Q: What does PBEsol ΔSCF on r²SCAN geometries give for the Zr(Al)–Hf(Al) center in sapphire (Al2O3) (charge 0, atom: Hf with 6 O at 2.06 to 2.15 Å and 1 Zr at 2.60 Å, part of the defect) (remark: such values missed their lab check, which had only other elements; the frozen core may make Hf's shifts 10 to 20% too large; less sure, as charge may have moved towards the hole)?
A: The Hf 4f BE shift referenced to the hafnium-on-aluminum defect with charge +1 is -2.59 eV.

Task: estimate the r²SCAN ΔSCF on HSE06+D3(BJ) geometries result for a Hf atom (bonded to 6 O at 2.06 to 2.29 Å and 1 Cl at 2.47 Å; bonded to the added Cl; 2.7 Å into the amorphous HfO2 from the interface) at an O dangling bond (backed by two Hf) with Cl in place of the O (charge 0; 0.9 Å into the amorphous HfO2 from the interface) in a stack of a-HfO2/ML-WSe2 (remark: atoms' shifts narrowly missed their lab check; one small model of the interface; the frozen core made Hf's shifts 21% too large in test molecules).
Answer: Hf 4f chemical shift relative to the same atom in the absence of the defect -0.11 eV

Task: estimate the PBEsol ΔSCF on HSE06 geometries result for a Hf atom (bonded to 5 O at 1.97 to 2.22 Å; 2.3 Å from the defect's centre; 1.4 Å into the amorphous HfO2 from the SiO2/HfO2 interface nearest the channel's upper face) at an O vacancy (charge 0; 0.6 Å into the amorphous SiO2 from the SiO2/HfO2 interface nearest the channel's upper face) in a stack of HfO2 on Si(110) with an interfacial SiO2 layer (remark: atoms' shifts narrowly missed their lab check; one small model of the interface; a final state kept from drawing electrons into an empty level; the frozen core made Hf's shifts 21% too large in test molecules).
Answer: ΔBE(Hf 4f) vs. the interior mean of defect-free amorphous HfO2 0.01 eV, initial-state contribution to the Hf 4f core-level shift relative to the mean line position inside defect-free amorphous HfO2 0.21 eV and screening contribution to the Hf 4f binding-energy shift with respect to the average inside the a-HfO2 without the defect -0.20 eV

Q: What does HSE06 ΔSCF give for a Hf atom (bonded to 6 O at 1.97 to 2.19 Å; 2.4 Å from the defect's centre; 1.2 Å into the monoclinic HfO2 from the interface) at an O vacancy (charge +2; 0.8 Å into the monoclinic HfO2 from the interface) in a stack of monoclinic HfO2(001) slab supported on non-crystalline SiO2 (remark: atoms' shifts narrowly missed their lab check; one small model of the interface; the frozen core made Hf's shifts 21% too large in test molecules)?
A: The Hf 4f chemical shift relative to the same atom in the absence of the defect is 0.99 eV.

Q: What does HSE06 ΔSCF on r²SCAN geometries give for the N(O)–Hf(Al) center in rhombohedral perovskite LaAlO3 (charge +2, atom: Hf with 5 O at 2.01 to 2.03 Å and 1 N at 2.13 Å, part of the defect) (remark: such values missed their lab check, which had only other elements; the frozen core may make Hf's shifts 10 to 20% too large)?
A: The Hf 4f BE shift referenced to the hafnium-on-aluminum defect with charge +1 is 0.23 eV.

Task: estimate the LAK ΔSCF on r²SCAN geometries result for a Hf atom (bonded to 6 O at 1.99 to 2.17 Å; 2.0 Å from the defect's centre; 3.1 Å into the monoclinic HfO2(010) from the electrode's outer plane) at an O vacancy (4.1 Å into the monoclinic HfO2(010) from the electrode's outer plane) in a stack of monoclinic HfO2(010) between TiN(001) electrodes with 7.5 more O per nm² (remark: atoms' shifts narrowly missed their lab check; one small model of the interface; includes a wider rearrangement of the stack; atoms move off their sites; the defect has rebonded away from its first site; a lower structure may be missing; the frozen core made Hf's shifts 21% too large in test molecules).
Answer: Hf 4f chemical shift relative to the same atom in the absence of the defect 0.23 eV

Task: estimate the PBEsol ΔSCF on r²SCAN geometries result for the W(Hf)–C(O) center in monoclinic HfO2 [P21/c] (charge 0, on the O site with 3 Hf at 2.04 to 2.14 Å, atom: Hf with 6 O at 2.04 to 2.24 Å and 1 C at 2.20 Å, 2.2 Å from the defect) (remark: such values missed their lab check, which had only other elements; the frozen core may make Hf's shifts 10 to 20% too large).
Answer: Hf 4f XPS chemical shift relative to the defect-free host -0.41 eV

Task: estimate the r²SCAN ΔSCF result for Hf on La's site next to a vacancy of La in hexagonal La2O3 [P-3m1] (charge -2, on the O site with 4 La at 2.37 to 2.45 Å, atom: Hf with 6 O at 2.05 to 2.26 Å, part of the defect) (remark: such values missed their lab check, which had only other elements; the frozen core may make Hf's shifts 10 to 20% too large).
Answer: Hf 4f BE shift referenced to the hafnium-on-lanthanum defect with charge +1 -0.44 eV, initial-state term of ΔE_B(Hf 4f) (reference: Hf on the La site, defect charge +1) -0.45 eV and final-state contribution to the Hf 4f core-level shift relative to Hf on the La site in charge state +1 0.01 eV

Task: estimate the HSE06 ΔSCF result for a Hf atom (bonded to 6 O at 1.98 to 2.29 Å; 2.3 Å from the defect's centre; 0.5 Å into the amorphous HfO2 from the interface) at an O vacancy (charge +2; 0.9 Å into the amorphous InGaZnO4 from the interface) in a stack of amorphous HfO2 film on amorphous InGaZnO4 (remark: atoms' shifts narrowly missed their lab check; one small model of the interface; includes a wider rearrangement of the stack; the frozen core made Hf's shifts 21% too large in test molecules).
Answer: ΔBE(Hf 4f) vs. the interior mean of defect-free amorphous HfO2 0.59 eV

Task: estimate the HSE06 ΔSCF on r²SCAN geometries result for Be on Ga's site next to Hf on Ga's site in beta-Ga2O3 [C2/m] (charge 0, on the Ga site with 6 O at 1.94 to 2.08 Å and the Ga site with 4 O at 1.84 to 1.87 Å, atom: Hf with 6 O at 1.97 to 2.25 Å, part of the defect) (remark: such values missed their lab check, which had only other elements; the frozen core may make Hf's shifts 10 to 20% too large).
Answer: Hf 4f BE shift referenced to the hafnium-on-gallium defect with charge +1 -0.47 eV